Calculated properties

[DFT (r2SCAN)] Au8Zn2Sn in C2/m, monoclinic: density of states N(E) averaged over approximately E_F ± 0.4 eV = 0.263 states/eV per atom
[DFT (PBEsol)] ScTiHf2Pd12 in I4/mmm, tetragonal, -1% uniaxial strain parallel to [100]: density of states N(E) averaged over approximately E_F ± 0.4 eV = 0.181 states/eV per atom, ΔE vs. the undeformed cell = 1.268 meV/atom, axial stress under uniaxial loading (tensile positive) = -2.749 GPa
[hybrid DFT (HSE06)] Nb2MoReSe8 in P3m1, on the lattice of Nb2MoReS8 (remark: doubtful: the cells may be in different spin or electronic states, so their differences needn't come from the stated change): density of states N(E) averaged over approximately E_F ± 0.4 eV = 0.269 states/eV per atom, spin polarisation in the vicinity of the Fermi level = 33.18 %
[DFT (PBEsol)] Ta2WN3 in P3, trigonal, ε_biax = -4.5% in the (0001) plane, all other strains zero: density of states N(E) averaged over approximately E_F ± 0.4 eV = 0.376 states/eV per atom, ΔE vs. the undeformed cell = 121.0 meV/atom, average of the two in-plane principal stresses (tension taken as positive) = -42.46 GPa
[HSEsol] Co5Pt6 in Immm, orthorhombic (remark: doubtful: it relaxed to a cell whose proportions differ from the given one's by over 8%): density of states N(E) averaged over approximately E_F ± 0.4 eV = 0.366 states/eV per atom, spin polarisation in the vicinity of the Fermi level = -30.76 %, highest spin magnetic moment among all atomic sites = 2.453 μB
[hybrid DFT (HSE06)] LaMnRuP2 in I-4m2, tetragonal: density of states N(E) averaged over approximately E_F ± 0.4 eV = 0.422 states/eV per atom
[DFT (PBEsol)] TaTi3Co12 in Immm, orthorhombic, at p = 4.5 GPa: density of states N(E) averaged over approximately E_F ± 0.4 eV = 1.296 states/eV per atom, spin polarisation in the vicinity of the Fermi level = -34.62 %, highest spin magnetic moment among all atomic sites = 1.171 μB
[hybrid DFT (HSE06)] BaTa4C6 in P4/mmm, tetragonal, +2% uniaxial strain parallel to [110]: density of states N(E) averaged over approximately E_F ± 0.4 eV = 0.346 states/eV per atom
[hybrid DFT (HSE06)] Mo3Ti2Se7Te3 in P3m1, trigonal: density of states N(E) averaged over approximately E_F ± 0.4 eV = 0.342 states/eV per atom
[r²SCAN+D3(BJ)] W3ZrS8 in P-6m2, hexagonal: density of states N(E) averaged over approximately E_F ± 0.4 eV = 0.137 states/eV per atom
[HISS] Sc5Ge3 in P63/mcm, +2.4% uniaxial strain along [1-100]: density of states N(E) averaged over approximately E_F ± 0.4 eV = 0.401 states/eV per atom, ΔE vs. the undeformed cell = 7.248 meV/atom, axial stress under uniaxial loading (tensile positive) = 4.749 GPa
[r²SCAN-L] Ag3AlF8 in C222, orthorhombic, uniaxial [100] strain of +2%, laterally clamped: density of states N(E) averaged over approximately E_F ± 0.4 eV = 0.532 states/eV per atom
[DFT (PBEsol)] BaPbTiNbO6 in I4/mmm, tetragonal, at p = 3 GPa: density of states N(E) averaged over approximately E_F ± 0.4 eV = 0.225 states/eV per atom
[r²SCAN+D3(BJ)] ZrTaSn2Se8 in P2/m: density of states N(E) averaged over approximately E_F ± 0.4 eV = 0.229 states/eV per atom
[OFR2] Cr6AgSe8 in R-3, rhombohedral: density of states N(E) averaged over approximately E_F ± 0.4 eV = 0.603 states/eV per atom
[SCAN+rVV10] Ir2Ni2Cu2AlGa5 in I4mm: density of states N(E) averaged over approximately E_F ± 0.4 eV = 0.272 states/eV per atom